DFT results

monoclinic CoPdSi₂ [#4], (001) surface plane, 9.2 Å film; LDA (remark: doubtful: it includes the strain energy of another functional's geometry); surface energy: 1.80 J/m2
orthorhombic SiTi [#65], (100) surface plane, 10.8 Å film; LDA (remark: doubtful: it includes the strain energy of another functional's geometry); surface energy: 1.94 J/m2
rutile VO2 [P42/mnm], (001) surface, 4.2 Å film; LDA; surface energy: 1.95 J/m2
HfMoN2 [Pnnm], (100) surface, 10.1 Å film; LDA (remark: doubtful: it includes the strain energy of another functional's geometry); surface energy: 2.63 J/m2
CoCu [P-6m2], (11-20) surface, 6.1 Å film; LDA; surface energy: 2.91 J/m2
delta′-NTi₂ [#141], (001) surface plane, 6.6 Å film; PBE (remark: doubtful: it includes the strain energy of another functional's geometry); surface energy: 1.84 J/m2
beta-N₄Si₃, (0001) surface plane, 5.9 Å film; PBE; surface energy: 2.54 J/m2; vs measured: N4Si3 (phase not stated): mean surface energy = 1.8 J/m² (clean powder)
rock-salt BiLu, (001) surface plane, 9.3 Å film; PBE; surface energy: 0.50 J/m2